DFT results

Calculations on Cs2SnO3 (cesium stannate) (Cmcm) with the study of doping limits (r²SCAN, against HSE06's band edges) yield an n-type Fermi-level limit below E_C of 0.20 eV. With HSE06 hybrid DFT, we obtain for Ba2SrIn2O6 (C2/m) a calculated direct band gap of 2.91 eV, a calculated SOC-corrected band gap of 2.15 eV, a crystal density of 6.16 g/cm^3 and an energy relative to competing phases of 43 meV atom⁻¹. Calculations on the Ti5Pd25Te8 (001) surface (I4/m) with RPBE yield a ΔE_H (RPBE) of -0.10 eV. With r2SCAN meta-GGA, we obtain for the luzonite-type InGa3As4 (310) surface an E_surf of 0.80 J m-2. With r2SCAN meta-GGA, we obtain for Ca2PbZrO6 (R-3) a net spin moment of 0.00 μ_B/atom. With r2SCAN meta-GGA, we obtain for Ti6Fe5In2 (Cmmm) a formation energy per atom of -0.19 eV/atom. Calculations on the Li4Ho3ScTe8 (11-20) surface (P3m1) with r²SCAN+rVV10 (remark: 4f levels left out) yield an electron affinity at the semilocal level of 3.12 eV and a semilocal IP of 4.49 eV. Calculations on the BaPd7ClF15 (10-11) surface (R3) with r2SCAN meta-GGA yield an E_surf of 0.49 J m-2.